{"compound": "oxygen vacancy near the interface between Al2O3 and As-terminated In0.5Ga0.5As(001)", "system": "1.3 Å into the amorphous Al2O3 from interface 2, the lower As-terminated (001) face of In0.5Ga0.5As against Al2O3, at a site bonded to 3 Al", "method": "TASK", "remark": "one site in one model; includes a wider rearrangement of the stack; not converged with the cell's size; a lower structure may be missing; the same calculation in HSE06 missed its lab check", "(+2/0) charge transition level above the VBM of In0.5Ga0.5As [eV]": 0.17}